First-principles data

formula	system	theory	remark	result
Pca2_1 ZrO$_{2}$ (001) slab in vacuum (8 cation layers)	polar direction [001], H$_{2}$O taken up on top and bottom (2 each per 27 Å² cell), faces identified by the polarization of the freshly cut slab	LDA on r2SCAN+rVV10 geometries	the same calculation in r2SCAN+rVV10 missed its lab check; the film left that phase as it relaxed, and what it became depends on the search; rough, as the bare film leaves this phase	ΔE$_{ads}$ per H$_{2}$O vs. the bare slab (exothermic if negative) -2.032 eV
a free-standing (011) film of 8 cation layers cut from polar orthorhombic (Pca21) HfO2	polar axis c, with 4 H2O taken up on each face per 37 Å² cell	r2SCAN on r2SCAN+rVV10 geometries	the same calculation in r2SCAN+rVV10 missed its lab check; includes the effect of the field from its faces' net charge; rough, as the bare film leaves this phase	ΔE$_{ads}$ per H$_{2}$O vs. the bare slab (exothermic if negative) -1.054 eV
Pca2_1 Hf$_{0.5}$Zr$_{0.5}$O$_{2}$ (011) slab in vacuum (8 cation layers)	polar axis c, Hf and Zr in alternate planes, at +1.5% biaxial strain, with 1 × (OH⁻ added on the positive face and H⁺ added on the negative face) per 39 Å² cell	r2SCAN+rVV10	not checked against measurements; rough, as the bare film leaves this phase	E$_{ads}$ per charge pair put on the faces of the bare film by taking up H$_{2}$O (negative if favourable) -1.285 eV